Relaxed structures from a DFT study of the aqueous equilibrium [Au(HSO4)(H2O)] ⇌ [Au(SO4)(H2O)]⁻ + H⁺; ligand, in any protonation state: sulfate

They can include metastable forms and fragments. Learned potentials proposed many of the starting structures.

A dissolved species (1 Au, 3 H, 5 O and 1 S atoms, singlet), relaxed in B3LYP-D4 in a continuum of water:
10
pbc="F F F"
Au -0.679 0.905 -0.514
O 0.045 -0.992 -0.782
S 0.482 -1.896 0.346
O -0.479 -1.971 1.413
O 1.724 -1.146 1.021
O 0.956 -3.133 -0.221
O -1.402 2.836 -0.28
H -0.831 3.499 -0.709
H -2.287 2.954 -0.671
H 2.471 -1.057 0.397

A dissolved species (1 Au, 3 H, 5 O and 1 S atoms, singlet), relaxed in B3LYP-D4 in a continuum of water:
10
pbc="F F F"
Au -1.085 0.111 0.52
O 1.639 -1.623 -0.597
S 1.212 -0.605 -1.525
O -0.229 -0.208 -1.311
O 1.435 -0.834 -2.926
O 2.059 0.719 -1.218
O -1.993 0.433 2.359
H -2.423 1.306 2.42
H -2.691 -0.222 2.541
H 2.077 0.923 -0.263

A dissolved species (1 Au, 3 H, 5 O and 1 S atoms, singlet), relaxed in B3LYP-D4 in a continuum of water:
10
pbc="F F F"
Au -0.044 0.162 1.29
O 0.778 0.433 -2.258
S 1.015 -0.941 -1.47
O 1.338 -0.533 -0.053
O 2.194 -1.485 -2.085
O -0.205 -1.706 -1.547
O -1.35 0.85 2.748
H -2.263 0.541 2.6
H -1.398 1.823 2.774
H -0.065 0.857 -1.999

A dissolved species with 12 outer waters (1 Au, 27 H, 17 O and 1 S atoms, singlet), relaxed in B3LYP-D4 in a continuum of water:
46
pbc="F F F"
Au 0.169 1.02 -0.18
O -0.85 0.946 -3.598
S 0.069 -0.174 -3.053
O 0.952 0.453 -1.997
O 0.904 -0.586 -4.162
O -0.762 -1.222 -2.476
O -0.607 1.548 1.65
H -1.41 0.943 1.808
H -0.925 2.502 1.654
H -1.621 1.283 -2.926
O -2.443 -0.253 1.882
H -3.133 -0.247 2.588
H -1.808 -0.993 2.092
O 0.331 -2.711 -0.229
H 1.29 -2.458 -0.251
H -0.081 -2.209 -0.957
O -2.666 1.735 -2.098
H -2.315 2.402 -1.487
H -2.907 0.946 -1.526
O -0.489 -2.054 2.307
H -0.195 -2.275 1.387
H 0.178 -1.419 2.645
O -3.08 -0.535 -0.784
H -2.295 -0.95 -1.185
H -2.875 -0.456 0.179
O -4.38 -0.245 3.832
H -5.276 -0.246 3.458
H -4.354 0.543 4.398
O 4.565 -1.871 -2.365
H 4.247 -1.231 -3.05
H 4.641 -2.718 -2.829
O 2.961 -2.064 -0.115
H 3.503 -1.981 -0.934
H 3.105 -1.227 0.385
O -1.401 4.061 1.644
H -1.054 4.523 0.863
H -2.366 4.132 1.561
O 3.659 -0.083 -4.246
H 2.684 -0.181 -4.233
H 3.823 0.831 -3.967
O 3.327 0.254 1.374
H 3.094 1.011 0.813
H 2.605 0.213 2.045
O 1.22 0.054 3.157
H 0.604 0.744 2.831
H 1.36 0.244 4.097
